- (11-20)-oriented trigonal AlBNP surface (P3m1), 7.9 Å thin film: HSE06@PBE calculated energy band gap 2.49 eV